DFT results

[r2SCAN on r2SCAN+rVV10 geometries] bare β-Si3N4(0001), C atom (bonded to H, O and 2 C; one of 4 alike) of intact adsorbed Ti(OiPr)4, coverage 0.67 per nm² (remark: the surface is metastable, as it has a lower form): Bader charge of C (ground state) = 0.51 e, Bader charge of C (with the core hole, counting its charge) = -0.56 e, adsorbate's gain of Bader electrons with the core hole (which overstates the charge transfer) = 0.19, range of the initial-state C 1s shifts over the like atoms (highest less lowest) = 0.23 eV